[r2SCAN meta-GGA] amorphous InGaZnO4 of low density (5.53 g/cm³), O atom (bonded to 1 In, 1 Ga and 2 Zn; 2.60 Å from the defect) at interstitial H (charge -1; as H on metal; nearest metals Zn at 1.8 Å, In at 1.9 Å, Zn at 2.5 Å, Ga at 2.8 Å and In at 3.1 Å) (remark: not checked against measurements; a learned potential made the glass; usually not the lowest form at this charge; without the cell's charged background, about 0.2 eV higher per unit of positive charge; with the core hole its sign may differ): O 1s XPS binding energy shift (initial-state approximation) referenced to the mean of all O sites in the defect-free film = 0.04 eV, initial-state O 1s core-level shift (CLS) from the same atom's binding energy in the pristine structure = -0.14 eV